First-principles data

bare amorphous Al2O3, one impact of a neutral 15 eV Ar atom, incident along the normal, on a line that passes 0.79 Å from O 0.6 Å below the top and 0.88 Å from Al 1.2 Å below the top, slab at 0 K, at the moment of the greatest force on the projectile | r2SCAN+rVV10 on r2SCAN geometries (remark: not checked against measurements; one trajectory, not a mean; a learned potential made the glass) | potential energy referenced to the undisturbed surface and a distant projectile 8.78 eV
C_O defect near the interface between amorphous Al₂O₃ and the amorphous InGaZnO₄ beneath it, depth in a-InGaZnO₄ = 6.3 Å, relative to interface 2 | TASK (remark: one site in one model; shallow levels aren't counted; includes a wider rearrangement of the stack; a lower state of another sort isn't counted) | stable defect charge at EF − EV = 0, with EV that of a-InGaZnO₄ 6 e | q(EF = E_CBM), a-InGaZnO₄ 4 e